Computed values

Formula; System; Theory; Remark; Stable charge from the valence band maximum to the conduction band minimum of Al₀.₂₅Ga₀.₇₅N [e]
Zn-substituted Al dangling bond (three N back-bonds) near the Si₃N₄/polar Al₀.₂₅Ga₀.₇₅N interface; 0.7 Å into the Al0.25Ga0.75N from interface 1, the metal face, (0001), of Al0.25Ga0.75N against Si3N4; HISS; "one site in one model; shallow levels aren't counted"; 0.00